First-principles data

| Formula | Space group | Case | Method | Remark | Formation energy [eV] |
|---|---|---|---|---|---|
| MnFe2Ni | I4/mmm | neutral iron vacancy (V(Fe)), relative to the pure elements, supercell of 36 atoms | PET-OMat-S (machine-learned potential) | - | 1.9 |
| InGa6P3As4 | P1 | neutral gallium vacancy (V(Ga)) (site 3 of 6), relative to the pure elements, supercell of 28 atoms | r2SCAN+D3(BJ) | - | 4.0 |
| Ti5GeSi2 | Fmmm | neutral nitrogen interstitial (N(i)), relative to the pure elements, supercell of 32 atoms | DFT (PBEsol) | doubtful: it relaxed to a cell whose proportions differ from the given one's by over 8% | -1.3 |
| Ir3NiB3 | R-3 | neutral nickel on the iridium site (Ni(Ir)), relative to the pure elements, supercell of 28 atoms | PET-OMat-S (machine-learned potential) | - | 0.1 |
| ordered Cd0.25Zn0.75Te | Pmm2 | neutral tellurium vacancy (V(Te)) (next to 2 Cd and 2 Zn), relative to the pure elements, supercell of 32 atoms | TPSS | doubtful: it includes the strain energy of another functional's geometry | 2.1 |
| Nb3MoRu2 | P4/mmm | neutral ruthenium vacancy (V(Ru)), relative to the pure elements, supercell of 24 atoms | r2SCAN meta-GGA | - | 1.9 |
| MgScPt | Pnma | neutral platinum vacancy (V(Pt)), relative to the pure elements, supercell of 24 atoms | DFT-LDA | doubtful: it includes the strain energy of another functional's geometry | 3.0 |
| SrCeN2 | R-3m | neutral Sr vacancy, 28-atom cell, from the pure elements | PET-OMat-S (machine-learned potential) | - | 4.1 |
| SnGe2C | P-6m2 | neutral native carbon interstitial (C(i)), relative to the pure elements, supercell of 32 atoms | rVV10 | doubtful: it includes the strain energy of another functional's geometry | 3.6 |
| YAgSeTe | Cmm2 | neutral silver on the yttrium site (Ag(Y)) (next to 4 Se and 2 Te), relative to the pure elements, supercell of 32 atoms | r2SCAN+SOC | doubtful: it includes the strain energy of another functional's geometry | 5.9 |
| Pd4NiAlP | P4/mmm | neutral Ni interstitial, 28-atom cell, from the pure elements | HSE06 hybrid DFT | doubtful: it includes the strain energy of another functional's geometry | 1.8 |
| TaRh | P4/nmm | neutral oxygen interstitial (O(i)), rhodium-rich, 32 atoms/cell | r2SCAN meta-GGA | - | -2.5 |
| SrAu10Zn2 | P-1 | neutral Zn-on-Au antisite (site 2 of 6), 26-atom cell, from the pure elements | DFT-LDA | doubtful: it includes the strain energy of another functional's geometry | -0.4 |
| FeSb2O6 | P4_2/mnm | neutral oxygen vacancy (V(O)) (site 1 of 2), relative to the pure elements, supercell of 36 atoms | DFT (PBEsol) | - | 2.8 |
| La2Sc2In2O | I4/mmm | neutral hydrogen interstitial (H(i)), relative to the pure elements, supercell of 35 atoms | DFT-LDA | doubtful: it includes the strain energy of another functional's geometry | -1.0 |
| Sc3Rh4Ga | R-3m | neutral scandium vacancy (V(Sc)) (8-fold site), relative to the pure elements, supercell of 32 atoms | r2SCAN+SOC | - | 3.6 |
| LiNbO3-type LiReO3 | - | neutral rhenium on the lithium site (Re(Li)), relative to the pure elements, supercell of 40 atoms | r2SCAN meta-GGA | doubtful | 4.3 |
| Ni2CuAl3 | P21/m | neutral Cu-on-Ni antisite (site 2 of 2), 24-atom cell, from the pure elements | HSE06 hybrid DFT | doubtful: it includes the strain energy of another functional's geometry | 1.1 |
| La4Pt3Au | Pmm2 | neutral native lanthanum interstitial (La(i)), relative to the pure elements, supercell of 32 atoms | r2SCAN meta-GGA | doubtful | 2.3 |
| Zr10CrSb4As | C2 | neutral Zr vacancy (6-fold site), 32-atom cell, from the pure elements | HSE06 hybrid DFT | doubtful: it includes the strain energy of another functional's geometry | 1.0 |
| HfZrPtTe6 | P3m1 | neutral tellurium vacancy (V(Te)) (site 5 of 6), relative to the pure elements, supercell of 36 atoms | DFT-LDA | doubtful: it includes the strain energy of another functional's geometry | 1.9 |
| SrPtIn4 | P2_1/m | neutral oxygen interstitial (O(i)), relative to the pure elements, supercell of 24 atoms | SevenNet-l3i5 (machine-learned potential) | - | -2.6 |
| Ta4Pt | I4/m | neutral Ta-on-Pt antisite, 25-atom cell, Ta-rich | DFT (PBEsol) | - | -0.3 |
| Ag5Pb2O6 | P-31m | neutral Ag vacancy (3-fold site), 26-atom cell, from the pure elements | DFT-LDA | doubtful: it includes the strain energy of another functional's geometry | 0.7 |